{"formula": "Li3Nb4O12", "sg": "P1", "xc": "r2SCAN and HSE06", "remark": "signs depend on the cell's orientation", "piezoelectric strain coefficient (d11) [pC/N]": -12.3, "piezoelectric strain coefficient (d12) [pC/N]": 10.4, "piezoelectric strain coefficient (d13) [pC/N]": 0.3, "piezoelectric strain coefficient (d14) [pC/N]": -25.4, "piezoelectric strain coefficient (d15) [pC/N]": -38.3, "piezoelectric strain coefficient (d16) [pC/N]": -33.9}
{"formula": "ordered Sr0.5Ca1.5Sn", "sg": "Pmc2_1", "xc": "DFT-r2SCAN", "remark": "signs depend on the cell's orientation", "piezoelectric strain coefficient (d15) [pC/N]": 5.7, "piezoelectric strain coefficient (d24) [pC/N]": -6.1, "piezoelectric strain coefficient (d31) [pC/N]": 0.8, "piezoelectric strain coefficient (d32) [pC/N]": -4.3, "piezoelectric strain coefficient (d33) [pC/N]": 4.2}
{"formula": "LaMg2TaN4", "sg": "Pmn2_1", "xc": "DFT-r2SCAN", "remark": "signs depend on the cell's orientation", "piezoelectric strain coefficient (d15) [pC/N]": 1.8, "piezoelectric strain coefficient (d24) [pC/N]": 13.6, "piezoelectric strain coefficient (d31) [pC/N]": 6.5, "piezoelectric strain coefficient (d32) [pC/N]": 5.7, "piezoelectric strain coefficient (d33) [pC/N]": -13.0}
{"formula": "PtGeTe", "sg": "P213", "xc": "DFT-r2SCAN", "remark": "signs depend on the cell's orientation", "piezoelectric strain coefficient (d14) [pC/N]": 1.8}
{"formula": "ordered Cd0.5Zn0.5Te", "sg": "Cm", "xc": "r2SCAN+rVV10 and r2SCAN", "remark": "signs depend on the cell's orientation", "piezoelectric strain coefficient (d11) [pC/N]": 0.9, "piezoelectric strain coefficient (d12) [pC/N]": -0.2, "piezoelectric strain coefficient (d13) [pC/N]": -0.6, "piezoelectric strain coefficient (d15) [pC/N]": 0.5, "piezoelectric strain coefficient (d24) [pC/N]": -1.5, "piezoelectric strain coefficient (d26) [pC/N]": -0.2}
{"formula": "zinc-blende CdS", "sg": "F-43m", "xc": "DFT-r2SCAN", "remark": "signs depend on the cell's orientation", "piezoelectric strain coefficient (d14) [pC/N]": 11.4}
{"formula": "ordered Hg0.5Zn0.5Se", "sg": "Cm", "xc": "r2SCAN+rVV10 and r2SCAN", "remark": "signs depend on the cell's orientation", "piezoelectric strain coefficient (d11) [pC/N]": 5.2, "piezoelectric strain coefficient (d12) [pC/N]": -2.7, "piezoelectric strain coefficient (d13) [pC/N]": -2.7, "piezoelectric strain coefficient (d15) [pC/N]": 5.6, "piezoelectric strain coefficient (d24) [pC/N]": -9.2, "piezoelectric strain coefficient (d26) [pC/N]": -4.8}
{"formula": "CuCdGaS3", "sg": "Cm", "xc": "DFT-r2SCAN", "remark": "signs depend on the cell's orientation", "piezoelectric strain coefficient (d11) [pC/N]": 4.0, "piezoelectric strain coefficient (d12) [pC/N]": -1.7, "piezoelectric strain coefficient (d13) [pC/N]": -2.2, "piezoelectric strain coefficient (d15) [pC/N]": -1.3, "piezoelectric strain coefficient (d24) [pC/N]": 2.9, "piezoelectric strain coefficient (d26) [pC/N]": -6.0}